crystal  space group  functional  volume [Å³ per atom]
Ru$_3$Ta$_4$  P6/mmm, No. 191  TPSS  16.3